DFT-LDA gives InGa3As4 (Amm2) (+4.5% biaxial strain in the (001) plane) an E(ε) − E(0) of 27.75 meV per atom and a half-trace of the in-plane stress tensor (compression negative) of 3.996 GPa.

PBE+D3(BJ) predicts that Hf2ZrSe4Te2 (C2/m, monoclinic) ((100) biaxial strain, ε = +2.4%) has an E(ε) − E(0) of 6.444 meV per atom and a half-trace of the in-plane stress tensor (compression negative) of 1.627 GPa.

MACE-MPA-0+D3(BJ) (machine-learned potential) gives ordered Sn0.2Si0.8C (I-4m2, tetragonal) (under +2.25% shear between [110] and [001]) an E(ε) − E(0) of 2.938 meV per atom and a τ of 3.700 GPa.

DFT (PBEsol) predicts that Ca2Mg2OF6 (Pmmn, orthorhombic) ((001) biaxial strain, ε = +2%) has an E(ε) − E(0) of 3.953 meV per atom and a half-trace of the in-plane stress tensor (compression negative) of 2.944 GPa.

RPBE gives marcasite-type RuAs2 (Pnnm) (+1.5% uniaxial strain along [010]) an E(ε) − E(0) of 3.596 meV per atom and an applied uniaxial stress (σ > 0 for tension) of 4.553 GPa.

PET-MAD-S 1.6 (machine-learned potential) gives HfSiC2 (P3m1, trigonal) (+3% biaxial (0001) strain at constant perpendicular cell length) an E(ε) − E(0) of 27.97 meV per atom and a half-trace of the in-plane stress tensor (compression negative) of 10.59 GPa.

SevenNet-0 (machine-learned potential) predicts that zirconium silicate (P63mc, hexagonal) ((0001) biaxial strain, ε = +3%) has an E(ε) − E(0) of 15.89 meV per atom and a half-trace of the in-plane stress tensor (compression negative) of 3.675 GPa.

CHGNet 0.3.0 (machine-learned potential) gives hexagonal lanthanum bromide (P63/m, hexagonal) ((0001) biaxial strain, ε = -1.2%) an E(ε) − E(0) of 0.464 meV per atom and a half-trace of the in-plane stress tensor (compression negative) of -0.196 GPa.

DFT (PBEsol) gives Pb2HfTiO6 (P4mm) (-0.5% uniaxial strain along [001]) an E(ε) − E(0) of 0.158 meV per atom and an applied uniaxial stress (σ > 0 for tension) of -0.547 GPa.

rigid-ion Morse (force field) predicts that CaSrTi2O6 (Pmm2) (+1.5% uniaxial strain along [100]) (remark: doubtful) has an E(ε) − E(0) of 1.497 meV per atom and an applied uniaxial stress (σ > 0 for tension) of 2.669 GPa.

DFT (PBEsol) predicts that KSbO3 (Pnma) (+2.4% biaxial strain in the (100) plane, other dimensions held) (remark: doubtful) has an E(ε) − E(0) of 14.56 meV per atom.

r2SCAN meta-GGA gives Sc2AlN3 (I4/mmm, tetragonal) (+3% [110] uniaxial strain, lateral dimensions fixed) an E(ε) − E(0) of 10.41 meV per atom and an applied uniaxial stress (σ > 0 for tension) of 9.969 GPa.

MACE-MPA-0 (machine-learned potential) gives Na3AgO (Pm-3m, cubic) ((001) biaxial strain, ε = -1.6%) an E(ε) − E(0) of 2.162 meV per atom and a half-trace of the in-plane stress tensor (compression negative) of -1.051 GPa.

PET-OMAD-S+D3(BJ) (machine-learned potential) gives MgCdZn2Te4 (Pm) (-2.25% biaxial strain in the (001) plane, other dimensions held) an E(ε) − E(0) of 10.36 meV per atom and a half-trace of the in-plane stress tensor (compression negative) of -2.618 GPa.

r2SCAN meta-GGA predicts that tin carbide (R3m, rhombohedral) ((0001) biaxial strain, ε = -0.75%) (remark: doubtful: it includes the strain energy of another functional's geometry) has an E(ε) − E(0) of -1.920 meV per atom.

SevenNet-0 (machine-learned potential) predicts that PbCdSeTe (R3m, rhombohedral) (+3% [11-20] uniaxial strain, lateral dimensions fixed) has an E(ε) − E(0) of 4.017 meV per atom and an applied uniaxial stress (σ > 0 for tension) of 1.317 GPa.

DFT (PBE) predicts that ordered KTa0.5Nb0.5O3 (P4mm, tetragonal) (+1.5% [100] uniaxial strain, lateral dimensions fixed) has an E(ε) − E(0) of 3.036 meV per atom and an applied uniaxial stress (σ > 0 for tension) of 5.190 GPa.

DFT (PBEsol) predicts that A-type lanthana (under +4.5% shear between [1-100] and [11-20]) has an E(ε) − E(0) of 4.338 meV per atom and a τ of 1.931 GPa.

PET-MAD-S 1.6 (machine-learned potential) predicts that Ba2ZrTiO6 (P4mm) (+1.5% biaxial strain in the (001) plane) has an E(ε) − E(0) of 6.062 meV per atom and a half-trace of the in-plane stress tensor (compression negative) of 4.554 GPa.

PET-MAD-S 1.6 (machine-learned potential) predicts that hexagonal zinc selenide ((0001) biaxial strain, ε = +2%) has an E(ε) − E(0) of 6.803 meV per atom and a half-trace of the in-plane stress tensor (compression negative) of 2.341 GPa.

PET-OMat-S (machine-learned potential) gives ordered Ga0.2Al0.8As (R3m, rhombohedral) ((11-20) biaxial strain, ε = +1%) an E(ε) − E(0) of 2.098 meV per atom and a half-trace of the in-plane stress tensor (compression negative) of 1.396 GPa.

DFT (PBEsol) gives ordered In0.75Ga0.25Te0.875S0.125 (Amm2, orthorhombic) (+1% uniaxial strain parallel to [100]) an E(ε) − E(0) of 0.542 meV per atom and an applied uniaxial stress (σ > 0 for tension) of 0.586 GPa.

DFT (PBE) gives YAH (yttrium orthoaluminate) (+4.5% biaxial (11-20) strain at constant perpendicular cell length) an E(ε) − E(0) of 53.21 meV per atom and a half-trace of the in-plane stress tensor (compression negative) of 14.52 GPa.

MACE-MPA-0 (machine-learned potential) gives Cr2Fe2C (P4/mmm, tetragonal) (-2% uniaxial strain parallel to [001]) an E(ε) − E(0) of 5.046 meV per atom and an applied uniaxial stress (σ > 0 for tension) of -7.743 GPa.

MACE-MPA-0 (machine-learned potential) predicts that NaSc2AuO4 (C2/m, monoclinic) (-2.4% uniaxial strain parallel to [100]) has an E(ε) − E(0) of 4.193 meV per atom and an applied uniaxial stress (σ > 0 for tension) of -3.400 GPa.

rigid-ion Morse (force field) predicts that GeSi2O6 (C222, orthorhombic) (-2.25% uniaxial strain parallel to [001]) has an E(ε) − E(0) of 1.996 meV per atom and an applied uniaxial stress (σ > 0 for tension) of -1.841 GPa.

MACE-MPA-0+D3(BJ) (machine-learned potential) predicts that Hf2ZrSSe5 (P3m1, trigonal) ((0001) biaxial strain, ε = -0.8%) has an E(ε) − E(0) of 1.276 meV per atom and a half-trace of the in-plane stress tensor (compression negative) of -1.094 GPa.

r2SCAN+D3(BJ) predicts that ordered GaAs0.4Sb0.6 (R3m, rhombohedral) (+1.5% uniaxial strain parallel to [0001]) has an E(ε) − E(0) of 2.091 meV per atom and an applied uniaxial stress (σ > 0 for tension) of 1.704 GPa.

DFT-LDA predicts that ordered Zn0.5Hg0.5Se0.75Te0.25 (Pm, monoclinic) (+2.4% uniaxial strain parallel to [100]) has an E(ε) − E(0) of 3.433 meV per atom and an applied uniaxial stress (σ > 0 for tension) of 1.761 GPa.

Stillinger-Weber (force field) gives Cd4Te3Se (P-43m) (+1.5% biaxial strain in the (111) plane) an E(ε) − E(0) of 3.893 meV per atom and a half-trace of the in-plane stress tensor (compression negative) of 1.265 GPa.

Tersoff (force field) gives ordered Si0.125Ge0.875 (Amm2, orthorhombic) (under +3.6% shear between [100] and [010]) an E(ε) − E(0) of 4.110 meV per atom and a τ of 1.631 GPa.

MEAM (force field) predicts that L11 PtCu (R-3m) (+1% biaxial strain in the (0001) plane, other dimensions held) has an E(ε) − E(0) of 4.276 meV per atom and a half-trace of the in-plane stress tensor (compression negative) of 4.800 GPa.